We ran PBEsol on BaCaMgZn in F-43m, cubic and found that its C44 is 15.85 GPa, its direction-averaged ωp is 3.111 eV, its direction-averaged resistivity scaling figure of merit (ρ0λ) is 21.82 10⁻¹⁶ Ω m², its Poisson's ratio from the Hill-averaged bulk and shear moduli is 0.280, its longitudinal sound velocity vl (polycrystalline) is 3.372 km s⁻¹ and its vt (polycrystal) is 1.865 km s⁻¹.
We ran PET-OMAD-S (machine-learned potential) on Mo3Ti in P4/mmm, tetragonal and found that its C44 is 49.90 GPa, its Poisson's ratio from the Hill-averaged bulk and shear moduli is 0.361, its longitudinal sound velocity vl (polycrystalline) is 5.646 km s⁻¹, its vt (polycrystal) is 2.632 km s⁻¹ and its ΘD (elastic) is 355.6 K.
When LiRuSbZr in F-43m, cubic is calculated with PBEsol, the C44 is 93.43 GPa, the Poisson's ratio from the Hill-averaged bulk and shear moduli is 0.284, the longitudinal sound velocity vl (polycrystalline) is 5.482 km s⁻¹, the vt (polycrystal) is 3.011 km s⁻¹ and the ΘD (elastic) is 394.8 K.
When GePdRhZn in P4mm, tetragonal is calculated with PBEsol, the C44 is 41.15 GPa, the direction-averaged ωp is 4.520 eV, the basal-plane Drude plasma energy ħω_p is 4.939 eV, the intraband plasma energy for polarisation parallel to the c axis is 3.537 eV, the direction-averaged resistivity scaling figure of merit (ρ0λ) is 12.36 10⁻¹⁶ Ω m² and the resistivity–mean free path product in the basal plane is 10.49 10⁻¹⁶ Ω m².
We ran SevenNet-0 (machine-learned potential) on Be2SSe4Zn3 in R3m, rhombohedral and found that its C44 is 25.81 GPa, its Poisson's ratio from the Hill-averaged bulk and shear moduli is 0.304, its longitudinal sound velocity vl (polycrystalline) is 4.830 km s⁻¹, its vt (polycrystal) is 2.561 km s⁻¹ and its ΘD (elastic) is 311.3 K.
When Ti3Te2Se in R32 is calculated with HSE06, the C44 is 106.9 GPa, the Poisson's ratio from the Hill-averaged bulk and shear moduli is 0.231, the longitudinal sound velocity vl (polycrystalline) is 5.484 km s⁻¹, the vt (polycrystal) is 3.245 km s⁻¹ and the ΘD (elastic) is 398.5 K.
We ran HSE06 on SrCaAuAg in F-43m and found that its C44 is 13.60 GPa, its Poisson's ratio from the Hill-averaged bulk and shear moduli is 0.322, its longitudinal sound velocity vl (polycrystalline) is 2.902 km s⁻¹, its vt (polycrystal) is 1.488 km s⁻¹ and its ΘD (elastic) is 164.6 K.
When C2HfNb in P4/mmm, tetragonal is calculated with PET-OMAD-S (machine-learned potential), the C44 is 123.4 GPa, the Poisson's ratio from the Hill-averaged bulk and shear moduli is 0.239, the longitudinal sound velocity vl (polycrystalline) is 6.639 km s⁻¹, the vt (polycrystal) is 3.885 km s⁻¹ and the ΘD (elastic) is 567.1 K.
When Sn4Ge3Si3 in R3m is calculated with PET-OMAD-S (machine-learned potential), the C44 is 18.99 GPa, the Poisson's ratio from the Hill-averaged bulk and shear moduli is 0.319, the HV (empirical estimate) is 3.482 GPa, the longitudinal sound velocity vl (polycrystalline) is 4.201 km s⁻¹, the vt (polycrystal) is 2.167 km s⁻¹ and the ΘD (elastic) is 243.0 K.
When Li4SSe in R-3m is calculated with PET-OMAD-S+D3(BJ) (machine-learned potential), the C44 is 30.01 GPa, the Poisson's ratio from the Hill-averaged bulk and shear moduli is 0.197, the longitudinal sound velocity vl (polycrystalline) is 5.729 km s⁻¹, the vt (polycrystal) is 3.519 km s⁻¹ and the ΘD (elastic) is 466.2 K.
We ran PET-OMat-S (machine-learned potential) on BeHgZn2S4 in I-42m and found that its C44 is 45.12 GPa, its Poisson's ratio from the Hill-averaged bulk and shear moduli is 0.289, its longitudinal sound velocity vl (polycrystalline) is 4.830 km s⁻¹, its vt (polycrystal) is 2.631 km s⁻¹ and its ΘD (elastic) is 322.4 K.
When IrMgPtTi in I-4m2, tetragonal is calculated with MACE-MPA-0 (machine-learned potential), the C44 is 87.31 GPa, the Poisson's ratio from the Hill-averaged bulk and shear moduli is 0.331, the longitudinal sound velocity vl (polycrystalline) is 4.764 km s⁻¹, the vt (polycrystal) is 2.394 km s⁻¹ and the ΘD (elastic) is 322.6 K.
When N3Sn2Y in P-3m1, trigonal is calculated with PBEsol, the C44 is 44.64 GPa, the Poisson's ratio from the Hill-averaged bulk and shear moduli is 0.341, the longitudinal sound velocity vl (polycrystalline) is 5.557 km s⁻¹, the vt (polycrystal) is 2.731 km s⁻¹ and the ΘD (elastic) is 377.1 K.
When Al2Hf in P6/mmm, hexagonal is calculated with PET-OMat-S (machine-learned potential), the C44 is 76.21 GPa, the Poisson's ratio from the Hill-averaged bulk and shear moduli is 0.265, the longitudinal sound velocity vl (polycrystalline) is 5.130 km s⁻¹, the vt (polycrystal) is 2.901 km s⁻¹ and the ΘD (elastic) is 368.7 K.
We ran PET-OMat-S (machine-learned potential) on NNb2Ti in P4/nmm, tetragonal and found that its C44 is 36.96 GPa, its Poisson's ratio from the Hill-averaged bulk and shear moduli is 0.385, its longitudinal sound velocity vl (polycrystalline) is 5.961 km s⁻¹, its vt (polycrystal) is 2.574 km s⁻¹ and its ΘD (elastic) is 356.4 K.
When Hg2S2Te3Zn3 in R3m, rhombohedral is calculated with PBEsol, the C44 is 17.28 GPa, the Poisson's ratio from the Hill-averaged bulk and shear moduli is 0.337, the longitudinal sound velocity vl (polycrystalline) is 3.469 km s⁻¹, the vt (polycrystal) is 1.721 km s⁻¹ and the ΘD (elastic) is 192.2 K.